{"compound": "Nb2Mo2C3", "space_group": "C2/m", "method": "r²SCAN", "elastic constant (C44) [GPa]": 142, "elastic constant (C55) [GPa]": 71.4, "elastic constant (C66) [GPa]": 199, "elastic constant (C15) [GPa]": 79.4, "elastic constant (C25) [GPa]": 22.5, "elastic constant (C35) [GPa]": 22.1}
{"compound": "C12H19BiCl2N2", "space_group": "P-1", "method": "r²SCAN+rVV10", "energy above hull [meV/atom]": 164, "cohesive energy [eV/atom]": 4.38, "density [g/cm³]": 2.09, "formation energy with spin-orbit coupling [eV/atom]": -0.161}